Calculated properties

Calculations on TiRuTe (F-43m) with HSE yield a calculated bandgap energy of 1.67 eV.
With r²SCAN, we obtain for Co3Cu6Ag2Au2Al6 (I4/mmm) a shear modulus G of 62 GPa and a Young's modulus of 163 GPa.
Calculations on KNa2VO4 (I-42m) with r²SCAN yield a volume of 14.9 Å³/atom.
Calculations on Ta4Rh9Pt7 (P4/mmm) with GGA-PBEsol yield a compression modulus of 292 GPa.